DFT results

Compound	Space group	Case	Functional	Remark	Formation energy [eV]
iron nickel antimonide FeNiSb6	C2/m, monoclinic	neutral point defect V_Sb (site 4 of 4), 32-atom cell, from the pure elements	PET-OMAD-S (machine-learned potential)	-	2.4
Mg-Y-Ni-Cu compound MgYNiCu	F-43m, cubic	neutral point defect V_Ni, 32-atom cell, from the pure elements	DFT-PBEsol	-	0.5
molybdenum nickel boride MoNiB2	Pnma, orthorhombic	neutral point defect Ni_Mo, 32-atom cell, from the pure elements	DFT-PBEsol	-	2.1
Sr-Ag-Al-Sn compound Sr2Ag3AlSn4	P-4m2, tetragonal	neutral point defect Ag_Sn (site 1 of 3), 30-atom cell, from the pure elements	BEEF-vdW	doubtful: it includes the strain energy of another functional's geometry	0.2
In2Al3PSb4	Imm2, orthorhombic	neutral point defect V_Al (site 2 of 3), 50-atom cell, from the pure elements	MACE-MPA-0 (machine-learned potential)	-	1.8
magnesium lanthanum indium nitride MgLa2InN	P4/mmm, tetragonal	neutral point defect In_i, 30-atom cell, from the pure elements	r²SCAN+D3(BJ)-ATM	-	2.3
Cr-Al compound Cr3Al4	I4/mmm, tetragonal	neutral point defect V_Cr (8-fold site), 35-atom cell, Cr-rich	DFT-PBEsol	-	1.0
BaP2O4H4	Ccce, orthorhombic	neutral point defect V_O, 44-atom cell, from the pure elements	DFT (LDA)	doubtful: it includes the strain energy of another functional's geometry	4.7
Sr6N2OF3	C2/m, monoclinic	neutral point defect N_i, 36-atom cell, from the pure elements	DFT-r2SCAN	-	-3.6
magnesium scandium bromide MgSc2Br6	C2/m, monoclinic	neutral point defect Sc_i, 27-atom cell, from the pure elements	DFT (LDA)	doubtful: it includes the strain energy of another functional's geometry	1.3
magnesium zinc oxide Mg2ZnO3	Ama2, orthorhombic	neutral point defect V_Zn, 24-atom cell, from the pure elements	DFT-PBEsol	doubtful	5.9
barium gold aluminum germanide BaAuAl2Ge	I4mm, tetragonal	neutral point defect Al_Au, 25-atom cell, from the pure elements	DFT-r2SCAN	-	1.3
Hf-Ta-Fe compound HfTaFe4	F-43m, cubic	neutral point defect Ta_Fe, 24-atom cell, from the pure elements	DFT-HSE06	doubtful: it includes the strain energy of another functional's geometry	1.0
InAl3P2As2	P1, triclinic	neutral point defect P_Al (site 3 of 3), 32-atom cell, from the pure elements	DFT-PBEsol	-	2.7
Sr2HfAlO6	Fm-3m	neutral Al vacancy, 40-atom cell, from the pure elements	r²SCAN+D3(BJ)+SOC	-	14.9
Nb-Pt-Cu compound NbPtCu4	F-43m, cubic	neutral point defect V_Pt, 24-atom cell, from the pure elements	AM05	doubtful: it includes the strain energy of another functional's geometry	4.3
niobium tin platinum sulfide NbSnPtS6	P3m1, trigonal	neutral point defect Sn_i, 36-atom cell, from the pure elements	DFT-HSE06	doubtful: it includes the strain energy of another functional's geometry	0.5
Hf3Zr2C4N	R-3m, rhombohedral	neutral point defect V_Hf (site 1 of 2), 30-atom cell, from the pure elements	rMS-RPBEl	doubtful: it includes the strain energy of another functional's geometry	9.1
lanthanum yttrium rhodium germanide LaYRh2Ge4	C2/m, monoclinic	neutral point defect Ge_i, 32-atom cell, from the pure elements	DFT-PBEsol	-	0.6
Mo-Pt-Ag compound Mo6PtAg	Pm-3, cubic	neutral point defect V_Pt, 32-atom cell, from the pure elements	WC	doubtful: it includes the strain energy of another functional's geometry	4.0
barium cobalt oxide BaCoO2	P3121, trigonal	neutral point defect V_Co, 36-atom cell, from the pure elements	vdW-DF2	doubtful: it includes the strain energy of another functional's geometry	-0.2
Cd6HgS5Se2	R3m, rhombohedral	neutral point defect V_S (site 5 of 5), 42-atom cell, from the pure elements	vdW-DF3-opt1	doubtful: it includes the strain energy of another functional's geometry	2.9
tantalum niobium tungsten sulfide TaNb2WS8	R3m, rhombohedral	neutral point defect V_S (site 6 of 8), 36-atom cell, from the pure elements	rVV10	-	2.5
Mg2SiO4	I-42d, tetragonal	neutral point defect Si_i, 56-atom cell, from the pure elements	MACE-MPA-0 (machine-learned potential)	-	5.2